First-principles data

crystal, case, method, remark, result
(10-10)-oriented AlN whose outermost Al atoms each carry one OH and whose outermost N atoms each carry one H, "Al atom (bonded to 3 Cl, and to O of the surface) of intact adsorbed AlCl3, 1.08 nm⁻² coverage", PBEsol ΔSCF on r²SCAN+rVV10 geometries, "its lab check passed, but had no case like this; the surface is metastable, as it has a lower form; its calibration, in a metal, may not carry over; a bond of the surface opens", "EB(Al 2p3/2) (adsorbate-free surface E_vac = 0, calibrated to one experimental line) 78.76 eV"
bare amorphous Al2O3, "surface Al atom (bonded to 5 O, and to F of the adsorbate; 0.9 Å below the adsorbate-free surface's top heavy atom) beside reacted WF6 (split into F5W (on Al and O) and F (on Al)), coverage 0.90 per nm²", r²SCAN ΔSCF on r²SCAN+rVV10 geometries, "its lab check passed, but had no case like this; one small patch, and a learned potential made the glass; its calibration, in a metal, may not carry over; other products may be lower", "EB(Al 2p3/2) (adsorbate-free surface E_vac = 0, calibrated to one experimental line) 80.86 eV"
uncovered (111) face of aluminum, "surface Al atom (bonded to 7 Al, and to N of the adsorbate; 0.3 Å above the adsorbate-free surface's top heavy atom) beside intact adsorbed N2H4, 0.91 nm⁻² coverage", r²SCAN ΔSCF on r²SCAN+rVV10 geometries, "its lab check passed, but had no case like this", "Al 2p3/2 core-level binding energy relative to EF (calibrated against one experimental peak) 73.04 eV; ΔBE(Al 2p3/2) vs. the substrate peak 0.39 eV; Al 2p3/2 initial-state shift vs. the substrate line 0.36 eV; Al 2p3/2 XPS shift due to final-state effects, measured from the substrate's own peak 0.03 eV"
amorphous SiO2 with 4.1 OH groups/nm², "Al atom (in C4H10AlO; bonded to O and C, and to 2 O of the surface) of the adsorbed product of the step O-H* + AlMe2(OiPr) → O-AlMe(OiPr)* + CH4, 0.69 nm⁻² coverage", PBEsol ΔSCF on r²SCAN+rVV10 geometries, "its lab check passed, but had no case like this; one small patch, and a learned potential made the glass; the surface is metastable, as it has a lower form; its calibration, in a metal, may not carry over; the product may have lower forms", "EB(Al 2p3/2) (adsorbate-free surface E_vac = 0, calibrated to one experimental line) 79.49 eV"